Computed values

[r2SCAN meta-GGA] tetragonal Nb2IrB2 in P4/mbm: average Bader charge of Nb = 1.38 e, average Bader charge of Ir = -1.18 e, average Bader charge of B = -0.79 e
[r2SCAN meta-GGA] orthorhombic Y2ZnAl2 in Immm: average Bader charge of Y = 1.44 e, average Bader charge of Zn = -1.57 e, average Bader charge of Al = -0.65 e
[r2SCAN+rVV10] triclinic C18H18Eu2N2O22 in P-1: average Bader charge of N = -1.38 e, average Bader charge of H = 0.47 e, average Bader charge of Eu = 2.24 e, average Bader charge of C = 0.97 e, average Bader charge of O = -1.26 e
[r2SCAN+rVV10] C30H22Co2N4O10 in P-1: average Bader charge of N = -1.33 e, average Bader charge of H = 0.19 e, average Bader charge of Co = 1.40 e, average Bader charge of C = 0.36 e, average Bader charge of O = -1.26 e
[r2SCAN meta-GGA] tetragonal BaCaAu5Si2 in P4/mmm: average Bader charge of Ba = 1.43 e, average Bader charge of Ca = 1.46 e, average Bader charge of Au = -0.97 e, average Bader charge of Si = 0.97 e
[r2SCAN meta-GGA] tetragonal Nb3S in I-42m: average Bader charge of Nb = 0.52 e, average Bader charge of S = -1.56 e
[r2SCAN meta-GGA] C14 CaAl2 in P6_3/mmc: average Bader charge of Ca = 1.27 e, average Bader charge of Al = -0.63 e
[r2SCAN+rVV10] triclinic C16H23N3O6 in P1: average Bader charge of C = 0.45 e, average Bader charge of H = 0.13 e, average Bader charge of O = -1.21 e, average Bader charge of N = -1.01 e